Simulation summary

Co₂MnSn (Fm3̄m) (u: 3.0, double counting: fixed, bands: r2scan, kelvin: 600) was studied in r2SCAN+DMFT at 600 K with U = 3 eV and a fixed double counting, where its magnetic ions' share of the states at the poorer edge of the gap by DMFT, taken as 0 if there is no gap or a wide band sets it equals 0.00 %.